Simulation summary

Crystal & Method & Hirshfeld (stockholder) charge of niobium in the product [e] & Hirshfeld (stockholder) charge of silicon in the product [e] \\
\hline
homogeneous gas reaction NbBr$_{5}$ + SiF$_{2}$ → Nb(SiBrF$_{2}$)Br$_{4}$ (bond insertion) & ωB97X-D3(BJ) & 0.50 & 0.30 \\